- Ru₄IrRh₃Co₆ (space group Pm): DFT (r2SCAN) (remark: doubtful: it includes the strain energy of another functional's geometry) formation energy 0.09 eV per atom